Simulation summary

triclinic Pb4S3Se (P-1, no. 2), neutral missing Se atom, 32-atom cell, chemical potentials of the pure elements | vdW-DF3-opt2 (remark: doubtful: it includes the strain energy of another functional's geometry) | defect formation enthalpy ΔH_f 2.15 eV